According to r2SCAN+rVV10, a Fm3̄m BaO (100)/Fd3̄m Si (111) junction, fit 4 has a shortest distance across the interface of 1.64 Å.

At the r2SCAN+rVV10 with HSE06 band edges level, the Fd3̄m MgAl₂O₄ (111)/Pmc2₁ ScAlN₂ (100) [wurtzite (11-20)] heterojunction shows a VBM of the film relative to the substrate of -3.27 eV and a CBM of the film relative to the substrate of -0.206 eV.